According to r2SCAN+rVV10, Ta15Se28 [P321] has a ρ of 8.57 g cm⁻³, a cohesion energy of 5.58 eV per atom and an electronic DOS g(E$_{F}$) of 0.38 per eV per atom.

According to r2SCAN+rVV10, orthorhombic AgAlI$_{3}$Br [Pnma] has a ρ of 4.39 g cm⁻³, a formation energy with respect to competing phases of 20 meV atom⁻¹ and a cohesion energy of 2.82 eV per atom.

According to r2SCAN+rVV10, Cs2Na3Sc15In12Te32 [R-3m] has a ρ of 5.47 g cm⁻³, a cohesion energy of 3.86 eV per atom and an electronic DOS g(E$_{F}$) of 0.099 per eV per atom.

At the r2SCAN level, Sr4NiPd3B4N4 [Pccm] shows a ρ of 5.97 g cm⁻³, a formation energy with respect to competing phases of 28 meV atom⁻¹, a cohesion energy of 5.20 eV per atom and an electronic DOS g(E$_{F}$) of 0.06 per eV per atom.

At the r2SCAN level, trigonal SrCu$_{2}$SiS$_{4}$ [P3$_{1}$21] shows a ρ of 3.86 g cm⁻³, a formation energy with respect to competing phases of -13 meV atom⁻¹ and a cohesion energy of 4.34 eV per atom. In the lab, SrCu2SiS4 (phase not stated) shows a density of 3.825 g/cm³ (X-ray density, trigonal).

At the r2SCAN level, orthorhombic Ti$_{3}$Al$_{2}$Si$_{4}$ [Amm2] shows a ρ of 3.89 g cm⁻³, a formation energy with respect to competing phases of 21 meV atom⁻¹, a cohesion energy of 4.97 eV per atom and an electronic DOS g(E$_{F}$) of 0.39 per eV per atom.

At the r2SCAN+rVV10 level, tetragonal SrO$_{2}$ [I4/mmm] shows a ρ of 4.83 g cm⁻³ and a cohesion energy of 4.71 eV per atom. As measured, it has a density of 4.71 g/cm³ (tetragonal, X-ray density).

According to r2SCAN, rhombohedral YAg$_{2}$SnTe$_{4}$ [R-3m] has a ρ of 6.78 g cm⁻³, a formation energy with respect to competing phases of 42 meV atom⁻¹, a cohesion energy of 3.38 eV per atom and an electronic DOS g(E$_{F}$) of 0.17 per eV per atom.

At the r2SCAN+rVV10 level, Cs2Ni9In7Sb4 [R-3m] (no spin) shows a ρ of 6.33 g cm⁻³, a cohesion energy of 3.70 eV per atom and an electronic DOS g(E$_{F}$) of 0.469 per eV per atom.

According to r2SCAN+rVV10, trigonal RbCa$_{2}$AsI$_{2}$ [P-3m1] has a ρ of 3.92 g cm⁻³, a formation energy with respect to competing phases of 33 meV atom⁻¹ and a cohesion energy of 3.51 eV per atom.

According to r2SCAN, AuAsTeO6 [C2] has a ρ of 6.32 g cm⁻³ and a cohesion energy of 3.67 eV per atom.

At the r2SCAN level, monoclinic Sc$_{3}$Hf$_{2}$N$_{4}$ [C2/m] shows a ρ of 7.89 g cm⁻³, a formation energy with respect to competing phases of 74 meV atom⁻¹, a cohesion energy of 6.77 eV per atom and an electronic DOS g(E$_{F}$) of 0.31 per eV per atom.

According to r2SCAN, orthorhombic Mn$_{2}$AlO$_{6}$ [Pbcn] has a ρ of 4.81 g cm⁻³, a formation energy with respect to competing phases of 85 meV atom⁻¹, a cohesion energy of 5.19 eV per atom and an electronic DOS g(E$_{F}$) of 0.33 per eV per atom.

At the r2SCAN level, orthorhombic K$_{5}$Ti$_{3}$ON$_{5}$ [Ima2] shows a ρ of 2.68 g cm⁻³ and a cohesion energy of 4.41 eV per atom.

At the r2SCAN level, orthorhombic Mn$_{8}$Ga$_{2}$Al$_{7}$Sn [Cmcm] shows a ρ of 5.43 g cm⁻³, a formation energy with respect to competing phases of 39 meV atom⁻¹, a cohesion energy of 3.57 eV per atom and an electronic DOS g(E$_{F}$) of 0.43 per eV per atom.

According to r2SCAN, tetragonal Fe$_{3}$NiGe$_{6}$ [P-4c2] has a ρ of 7.78 g cm⁻³, a formation energy with respect to competing phases of 187 meV atom⁻¹, a cohesion energy of 4.09 eV per atom and an electronic DOS g(E$_{F}$) of 0.19 per eV per atom.